First-principles data

Task: estimate the r²SCAN+U+rVV10 result for Cs2VBr5 in I4mm.
Answer: magnetization 0.077 T

Q: What does r²SCAN+rVV10 give for Lu₂CI₂ in P3̄m1?
A: The modulus of elasticity in shear is 26.0 GPa, the modulus of elasticity is 64.6 GPa, the negative ratio of transverse to axial strain is 0.24, the volumetric mass density is 8.11 g/cm3, the bulk modulus is 35.4 GPa and the universal anisotropy index (5G_V/G_R + K_V/K_R − 6) is 4.0.